Simulation summary

compound & system & method & remark & total cross section for ionization by electron impact at 10 eV [Å²] & total cross section for ionization by electron impact at 12 eV [Å²] & total cross section for ionization by electron impact at 15 eV [Å²] & total cross section for ionization by electron impact at 20 eV [Å²] & total cross section for ionization by electron impact at 30 eV [Å²] & total cross section for ionization by electron impact at 50 eV [Å²] \\
\hline
gaseous GeMe(OMe)3 & name: trimethoxy(methyl)germane & binary-encounter-Bethe (BEB) theory on Hartree-Fock orbitals with an ωB97M-V threshold & not checked against measurements & 0.00130 & 0.201 & 1.35 & 4.77 & 10.7 & 16.3 \\
gaseous TaCl4(StBu) & name: (tert-butanethiolato)tetrachlorotantalum & binary-encounter-Bethe (BEB) theory on Hartree-Fock orbitals with an ωB97M-V threshold & not checked against measurements; Hartree-Fock's electronic state may differ from DFT's & 0.0568 & 0.500 & 2.94 & 9.83 & 19.4 & 27.3 \\
gaseous SiMe2(NH2)2 & name: diaminodimethylsilane & binary-encounter-Bethe (BEB) theory on Hartree-Fock orbitals with an ωB97M-V threshold & not checked against measurements & 0.117 & 0.535 & 1.69 & 4.78 & 9.35 & 13.2 \\
gaseous TeMeBr & name: bromo(methyl)tellurium & binary-encounter-Bethe (BEB) theory on Hartree-Fock orbitals with an ωB97M-V threshold & not checked against measurements & 0.572 & 1.38 & 3.37 & 6.31 & 9.86 & 12.1 \\
gaseous SiF2(OiPr) & name: difluoro(isopropoxo)silicon & binary-encounter-Bethe (BEB) theory on Hartree-Fock orbitals with an ωB97M-V threshold & not checked against measurements & 0.0765 & 0.243 & 0.748 & 2.86 & 7.07 & 11.2 \\
gaseous SnH3(NHMe) & name: trihydrido(methylamido)tin & binary-encounter-Bethe (BEB) theory on Hartree-Fock orbitals with an ωB97M-V threshold & not checked against measurements & 0.216 & 0.547 & 1.79 & 4.22 & 7.58 & 10.0 \\
gaseous C2F3Br & name: bromotrifluoroethylene & binary-encounter-Bethe (BEB) theory on Hartree-Fock orbitals with an ωB97M-V threshold & not checked against measurements & 0.0226 & 0.266 & 0.972 & 2.33 & 5.03 & 7.87 \\
gaseous Al(NCO)2 & name: bis(isocyanato)aluminium & binary-encounter-Bethe (BEB) theory on Hartree-Fock orbitals with an ωB97M-V threshold & not checked against measurements & 0.186 & 0.434 & 1.33 & 3.04 & 6.33 & 9.37 \\
gaseous SnHMe3 & name: hydridotrimethyltin & binary-encounter-Bethe (BEB) theory on Hartree-Fock orbitals with an ωB97M-V threshold & not checked against measurements & 0.0368 & 0.770 & 2.10 & 5.50 & 9.95 & 13.2 \\
gaseous Mo(NtBu)2Br2 & name: dibromobis(tert-butylimido)molybdenum & binary-encounter-Bethe (BEB) theory on Hartree-Fock orbitals with an ωB97M-V threshold & not checked against measurements; Hartree-Fock's electronic state may differ from DFT's & 0.392 & 1.49 & 4.81 & 12.8 & 24.2 & 33.7 \\
gaseous pyrrole & - & binary-encounter-Bethe (BEB) theory on Hartree-Fock orbitals with an ωB97M-V threshold & not checked against measurements & 0.462 & 1.19 & 2.14 & 4.19 & 7.44 & 10.2 \\
gaseous AlMe3(NCMe) & name: (acetonitrile)trimethylaluminium & binary-encounter-Bethe (BEB) theory on Hartree-Fock orbitals with an ωB97M-V threshold & not checked against measurements & 0.559 & 1.38 & 3.39 & 7.65 & 13.7 & 18.3 \\
gaseous Os(OH)4 & name: tetrahydroxoosmium & binary-encounter-Bethe (BEB) theory on Hartree-Fock orbitals with an ωB97M-V threshold & not checked against measurements; its ionization threshold is unsure; Hartree-Fock's electronic state may differ from DFT's; a ground state's spin is unsure & 0.0502 & 0.187 & 0.787 & 2.77 & 6.36 & 9.82 \\
gaseous Ga(MeCp) & name: (methylcyclopentadienyl)gallium & binary-encounter-Bethe (BEB) theory on Hartree-Fock orbitals with an ωB97M-V threshold & not checked against measurements & 0.868 & 2.12 & 3.81 & 7.23 & 12.1 & 16.1 \\
gaseous [CuCl]2 & name: copper monochloride dimer & binary-encounter-Bethe (BEB) theory on Hartree-Fock orbitals with an ωB97M-V threshold & not checked against measurements; Hartree-Fock's electronic state may differ from DFT's & 0.0485 & 0.278 & 1.35 & 3.53 & 6.57 & 9.69 \\
gaseous GaH2(NMe2) & name: (dimethylamido)dihydridogallium & binary-encounter-Bethe (BEB) theory on Hartree-Fock orbitals with an ωB97M-V threshold & not checked against measurements & 0.305 & 0.701 & 1.77 & 4.27 & 7.88 & 10.9 \\